Simulation summary

With DFT-r2SCAN, we obtain for MgSn3O4 (I4mm) (remark: doubtful: it includes the strain energy of another functional's geometry) an enthalpy of formation of -1.66 eV atom⁻¹.